compound & system & theory & remark & 50% accumulation frequency of the lattice thermal conductivity [THz] & phonon mean free path at 50% cumulative thermal conductivity [nm] \\
\hline
4H-SiC & vacant C lattice site, 4H polytype, C(h) site, q = +2, no phonon-carrier scattering, defect concentration 1×10²⁰ cm⁻³, T = 300 K, RTA & r²SCAN + T-matrix and Boltzmann transport & this method missed its lab check on dopants that give free carriers; the defect's scattering is probably a little low; a lower structure may have been missed; this charge state may not be the stable one & 2.6 & 1600 \\